First-principles data

r²SCAN predicts that Al on Si's site next to Au on Si's site in diamond cubic Si [Fd-3m] (net spin 1 μB at charge +1 and 2 μB at charge 0) (remark: the spin is unsure; depends on the cell's size; such energies were too low in their lab check) has a vertical transition energy for radiative electron capture, initial charge state +1 of 0.68 eV, an E_opt (vertical), electron photoionization to the conduction band from charge 0 of 0.73 eV and an E_abs for hole photoemission to the valence band from q = +1 (vertical) of 0.09 eV.